crystal	space group	functional	remark	result
trigonal Ga3In3Lu2N8	P3m1	r2SCAN meta-GGA	-	formation energy per atom -0.64 eV atom⁻¹
tetragonal NbTiN	P4/nmm	HISS	without LO-TO splitting	highest phonon wavenumber at q = 0 (without LO–TO splitting) 632 cm⁻¹
rhombohedral Hg3CdSe3Te	R3m	vdW-DF2	-	Hill shear modulus 8.59 GPa; Hill Young's modulus EH 23.73 GPa; stiffness matrix element C11 45.48 GPa; stiffness matrix element C12 23.20 GPa; stiffness matrix element C13 27.28 GPa; stiffness matrix element C33 57.79 GPa
tetragonal RbMg4SbBi2	P4/mmm	DFT (PBEsol)	-	compression modulus 23 GPa